Crystal	Symmetry	System	Theory	Remark	Substitution energy E<sub>sub</sub> [eV]
cubic PtCu<sub>3</sub>	#221	iron incorporated on the platinum sublattice, substituted fraction x = 1/8	HSE06	doubtful: it includes the strain energy of another functional's geometry	1.32
Ga2GeO5	Pnnm	P substituting for O (site 2 of 4), 1 in 20	HSE06	-	5.65
monoclinic MgCd<sub>2</sub>Zn<sub>4</sub>S<sub>7</sub>	#8	arsenic incorporated on the sulfur sublattice (site 6 of 7), substituted fraction x = 1/14	HSE06	-	2.91
trigonal In<sub>2</sub>Al<sub>4</sub>As<sub>3</sub>Sb<sub>3</sub>	#156	bismuth incorporated on the antimony sublattice (site 3 of 3), substituted fraction x = 1/12	PBEsol	-	0.49
4H-SnS<sub>2</sub>	#186	gold incorporated on the tin sublattice, substituted fraction x = 1/18	rVV10	-	1.95
monoclinic Sb<sub>2</sub>AsS<sub>2</sub>	#12	chromium incorporated on the antimony sublattice (3-fold site), substituted fraction x = 1/12	rVV10	-	0.92
tetragonal PtS	#84	calcium incorporated on the platinum sublattice (site 1 of 3), substituted fraction x = 1/16	PBEsol	-	-1.71
monoclinic MgCd<sub>4</sub>S<sub>2</sub>Se<sub>3</sub>	#8	nitrogen incorporated on the sulfur sublattice (next to 4 Cd), substituted fraction x = 1/6	r2SCAN+D4	-	4.15